Calculated properties

When the (001) surface plane of BiCaO5V (Pbca, orthorhombic) (O-terminated, with O beneath, from the bulk band edges) is calculated with r²SCAN, the ionization potential (IP) is 7.15 eV. We ran r²SCAN on the (10-10) surface plane of Ga5HfLa3O14 (P321, trigonal) (O-terminated, with GaO beneath, from the bulk band edges) and found that its ionization potential (IP) is 6.92 eV. When the (110) surface plane of Al2BeN4Si (I-42m, tetragonal) (Al2N2-terminated, with BeSiN2 beneath, from the bulk band edges) is calculated with HSE06, the ionization potential (IP) is 6.53 eV. We ran r²SCAN on the (101) surface plane of CaMnSn (P4/nmm, tetragonal) (Ca-terminated, with Mn beneath, from the bulk band edges) and found that its ionization potential (IP) is 2.47 eV. Experiment gives O2Si (amorphous) an ionisation energy of 9.4 eV. We ran r²SCAN on the (100) surface plane of O2Si (I-43m, cubic) (terminated by half a plane of O, with O beneath, from the bulk band edges) and found that its ionization potential (IP) is 10.04 eV. When the (201) surface plane of Ca4Mn2O7 (Cmce, orthorhombic) (CaO-terminated, with 2 O, Ca, Mn and O beneath, from the bulk band edges) is calculated with r2SCAN+U, the ionization potential (IP) is 3.63 eV. When the (001) surface of GdOBr (P4/nmm) (ending in Br over Gd, from the bulk band edges) is calculated with r2SCAN+rVV10, the ionization potential (IP) is 7.35 eV. We ran HSE06 on the (001) surface of Rb4B9S9 (P-1) (ending in Rb over S, from the bulk band edges) and found that its ionization potential (IP) is 4.73 eV. When the (101) surface plane of ordered In0.75Ga0.25Sb (I-42m, tetragonal) (In-terminated, with Sb beneath, from the bulk band edges) is calculated with HSE06, the ionization potential (IP) is 4.81 eV. We ran r2SCAN+rVV10 on the (100) surface plane of ordered In0.875Al0.125As (F-43m, cubic) (terminated by half a plane of In, with 4 As beneath, from the bulk band edges) and found that its ionization potential (IP) is 4.79 eV. When the (102) surface of Cd4TeSe2S (I-42m) (ending in Cd4TeSe2S over Cd4TeSe2S, from the bulk band edges) is calculated with r2SCAN+rVV10, the ionization potential (IP) is 5.88 eV. We ran r²SCAN on the (100) surface plane of AlCu2InS3Se (P1, triclinic) (S-terminated, with Al beneath, from the bulk band edges) and found that its ionization potential (IP) is 5.46 eV. We ran r2SCAN+U on the (111) surface of Sr2FeNbO6 (Fm-3m) (ending in half a plane of Fe over SrO3, from the bulk band edges) and found that its ionization potential (IP) is 4.54 eV. When the (0001) surface plane of Ba3C3N3Rh (P63/m, hexagonal) (Ba3C3N3Rh-terminated, with Ba3C3N3Rh beneath, from the bulk band edges) is calculated with r²SCAN, the ionization potential (IP) is 2.41 eV. We ran HSE06 on the (101) surface of CuMg2GaS4 (I-42m) (ending in half a plane of Cu over S, from the bulk band edges) and found that its ionization potential (IP) is 6.17 eV. We ran HSE06 on the (10-11) surface plane of F6NiSrZn (P-31c, trigonal) (F-terminated, with F and Zn beneath, from the bulk band edges) and found that its ionization potential (IP) is 8.14 eV. We ran r2SCAN+rVV10 on the (11-20) surface plane of Ba4Cr2S9U (P321, trigonal) (terminated by 3 Ba, with Ba2S5 beneath, from the bulk band edges) and found that its ionization potential (IP) is 3.54 eV. When the (100) surface of Ba3Hf2O7 (I4/mmm) (ending in Ba3Hf2O7 over Ba3Hf2O7, from the bulk band edges) is calculated with r²SCAN, the ionization potential (IP) is 4.60 eV. When the (110) surface plane of Ruddlesden-Popper O4Sr2Ti (I4/mmm, tetragonal) (terminated by half a plane of O, with Sr2TiO2 beneath, from the bulk band edges) is calculated with HSE06, the ionization potential (IP) is 6.50 eV. When the (110) surface plane of kesterite BeCu2Se4Sn (Se-terminated, with CuSn beneath, from the bulk band edges) is calculated with HSE06, the ionization potential (IP) is 5.51 eV. When the (10-10) surface plane of ordered Cd0.5Zn0.5Te (P3m1, trigonal) (ZnTe-terminated, with CdTe beneath, from the bulk band edges) is calculated with r2SCAN+rVV10, the ionization potential (IP) is 5.42 eV. We ran HSE06 on the (001) surface plane of AsBSi2 (I-42d, tetragonal) (BAs-terminated, with 2 Si beneath, from the bulk band edges) and found that its ionization potential (IP) is 5.19 eV. When the (100) surface plane of Ca4O9P2 (P21, monoclinic) (Ca-terminated, with CaO, 2 O and O beneath, from the bulk band edges) is calculated with HSE06, the ionization potential (IP) is 5.79 eV. When the (210) surface plane of La2O5Ti (Pnma, orthorhombic) (O-terminated, with 2 O beneath, from the bulk band edges) is calculated with r²SCAN, the ionization potential (IP) is 5.97 eV.